DFT results

crystal; space group; functional; result
Ti4SiC2; P63/mmc; r²SCAN; "density 4.44 g/cm³; energy above competing phases 130 meV/atom; cohesive energy 6.31 eV/atom; states at Fermi level 0.48 per eV per atom"
GaO4Ru; Cmmm, orthorhombic; r²SCAN; net magnetic moment 0.0 μB per atom